Crystal & System & Functional & Remark & Al 2p3/2 binding energy shift relative to the substrate peak [eV] \\
\hline
bare α-Al2O3(0001) & surface Al atom (bonded to 6 O; 0.7 Å below the adsorbate-free surface's top heavy atom) beside reacted GeCl4 (split into Cl3Ge (on Al and O) and Cl (on Al)), coverage 0.73 per nm² & PBEsol ΔSCF on r2SCAN+rVV10 geometries & its lab check passed, but had no case like this; other products may be lower & 0.07 \\